Simulation summary

MgTiSb2O8 in Immm by DD-r2SCANH with spin-orbit coupling -> minimum direct energy gap less the fundamental gap with the dielectric-dependent hybrid DD-r²SCANH 0.00 eV
α-MgH2 in P42/mnm by r2SCAN -> D_calc 1.45 g/cc, energy relative to competing phases -265 meV/atom, cohesion energy 2.39 eV per atom [measured: density = 1.45 g/cm³, cohesive energy = 2.27 eV per atom]
Cd2CuS2Sb2Se4Tl in I-42m, #121, temperature: 300 by HSE06 -> c-axis lattice thermal conductivity at 300 K from the Boltzmann transport equation with HSE06 0.31 W/m-K
V3SbO10 in P4/n, (112) surface by r2SCAN+rVV10 -> ionization energy 8.42 eV
MgHfH4 in R-3m by r2SCAN -> ΔEf -0.41 eV per atom
lithium copper sulfide Li2Cu5S5 in C2, #5, (31-1)-oriented surface by r2SCAN -> surface energy per unit area 0.42 J/m2
Bi3S6Sb in P2_1, #4 by r2SCAN+rVV10 with the gap of HSE06, with independent particles -> extinction coefficient k of the film at 248 nm 2.73, refractive index n of the film at 248 nm 2.56
Au8Ca3La3LiMg6Te6 in P4/nmm, #129, wavelength: 633, thickness: 10 by r2SCAN, for the best-conducting or the mean polarisation (remark: above a zero of ε1 at 2.81 eV that is too damped to count) -> energy ħω_pl of the lowest plasma resonance (highest-conductivity or mean polarisation) 9.97 eV
Cl2OSb in Cm, #8 by HSE06+D3 -> ΔEf -0.89 eV per atom
YCu3Te3 in R-3, (0001) surface by r2SCAN -> ionization energy 4.92 eV
lead bismuth sulfide PbBi6S4 in R-3m, #166 by r2SCAN -> G 15 GPa, modulus of elasticity 39 GPa
ordered Na0.5Li0.5C6 in Immm, #71 by r2SCAN -> magnetic moment 0.00 μB/atom
copper zinc nickel oxide Cu2ZnNiO4 in P4_122, #91 by harmonic phonons (r2SCAN+U, with PBEsol+U's Born charges) -> lowest q = 0 optical phonon wavenumber at the r2SCAN+U level (negative for an unstable mode) 82 cm-1, highest Γ-point phonon frequency without LO-TO splitting (r2SCAN+U) 578 cm-1, lowest vibrational frequency among modes that double the unit cell (r2SCAN with Hubbard U, negative for an unstable mode) 48 cm-1, largest imaginary phonon frequency (r2SCAN+U, reported as negative, 0 if none) 0 cm-1, maximum phonon frequency (r2SCAN+U) 584 cm-1, ⟨ωph⟩ (r2SCAN+U) 305 cm-1
Br2CdGe2Te2 in P-3m1, #164 by r2SCAN -> bulk modulus B 17 GPa
AuPd3Sb6Te2 in R-3, #148 by r2SCAN -> cell volume per atom 24.0 A^3/atom
hafnium tungsten oxide HfW2O8 in Cmmm, #65 by r2SCAN+rVV10 -> G 72 GPa, modulus of elasticity 191 GPa
Pd5CdS in P4/mmm by r2SCAN -> width of the hyperbolic energy window 0.00 eV, chroma √(a*² + b*²) 2, L* colour parameter 81, a* 2, b* value 2, smallest eigenvalue of the plasma frequency tensor 3.08 eV
Bi4Cl2O4Te in I4/mmm, #139 by r2SCAN -> bulk modulus B 59 GPa
zinc-blende MnS by hybrid HSE06, quasi-harmonic to first order -> average linear thermal expansion coefficient at 300 K (HSE06) 3.5 ppm/°C, linear expansion coefficient α averaged over 300–1000 K with the HSE06 hybrid functional 4.3 ppm/°C, average Grüneisen parameter at 300 K (HSE06) 0.36, rate of pressure rise with temperature at constant volume (HSE06, 300 K) 0.62 MPa/K
BaO48Pb14SnTi16 in Pmm2, #25 by r2SCAN, at 0 K, by one route -> Ps 116.4 μC cm⁻²
strontium copper oxide SrCu2O3 in Cmmm, #65 by r2SCAN+U (remark: without LO-TO splitting) -> highest optical phonon frequency at Γ 600 cm-1
Al4C7Si4 in R-3m, #166 by HSE06 -> calculated band gap 1.62 eV
LaY7O12 in C2/c by HSE06 -> ΔEf -3.68 eV per atom
scandium titanium nitride Sc3TiN4 in Cmmm, #65, spin-orbit: if heavy by r2SCAN -> r2SCAN resistivity of a square wire of width 8 nm at 300 K, including any spin-orbit correction 26.7 μΩ·cm